DFT results

1. YGaGe in P63/mmc, hexagonal: r2SCAN meta-GGA average volume per atom 20.6 Å^3/atom
2. NaPaO3 in Pm-3m, cubic: r2SCAN meta-GGA energy of the next band above the CBM at the same k-point, relative to the CBM 0.47 eV, smallest separation ΔE_min to the next band for near-edge hole states 0.00 eV, hole effective mass in the lightest direction 0.73 m0, m_h* along the heaviest direction 0.73 m0, depth of the highest opposite-spin valence state below the valence band maximum 0.00 eV, energy separation between the highest and second-highest valence bands at the VBM k-point 0.00 eV
3. DyZrPd6 in Fm-3m, cubic: r2SCAN meta-GGA ΔH_f -0.90 eV atom⁻¹
4. LiBiSiO4 in Pnma, neutral Si vacancy: r2SCAN meta-GGA vacancy-induced Δμ_tot 2 μB
5. Ti3Nb2B6 in Cmmm, orthorhombic: DFT (PBEsol) ΔH_f -0.94 eV atom⁻¹
6. Dy2Sn2O7 in Fd-3m: HSE06 with spin-orbit coupling where it matters, over all directions (remark: without spin-orbit coupling) electron effective mass m* 0.35 m0
7. Ni3Pt7 in C2/m, monoclinic: r2SCAN meta-GGA ΔH_f -0.09 eV atom⁻¹; vs observed: Pt0.7Ni0.3 (alloy, Fm-3m): formation enthalpy -7.238 kJ/mol (298 K, solid solution, from solid Pt and Ni)
8. Ta4Ni3 in P6/mmm, hexagonal: r2SCAN+rVV10 crystal elongation from the Wulff construction 1, flatness of the Wulff construction 1.1, area-averaged γ of the equilibrium crystal shape (ECS) 2.98 J/m^2, E_form (5 nm NP) 0.117 eV atom⁻¹, equilibrium crystal shape (ECS) sphericity Ψ 0.97
9. RuN2 (ruthenium dinitride) in Pnnm, orthorhombic, dilute-limit Hf incorporation: r2SCAN meta-GGA enthalpy of solution of Hf -2.87 eV, hafnium solution energy E_sol at saturation 1.50 eV, lattice volume change per dissolved hafnium atom 5.9 Å³
10. NaGaO2 (sodium gallate) in Pna21, orthorhombic: r2SCAN meta-GGA (remark: no self-trapped carrier was found) self-trapping energy E_ST for electrons 0.00 eV
11. Fe6Ga2Al in P-3m1, trigonal: r2SCAN meta-GGA net magnetization 1.66 μB/atom
12. ordered Ta0.2Nb0.8C in Immm, orthorhombic: r2SCAN meta-GGA (remark: 100% if the elements aren't told apart) fractional area of the dominant set of symmetry-equivalent faces on the Wulff polyhedron 66 %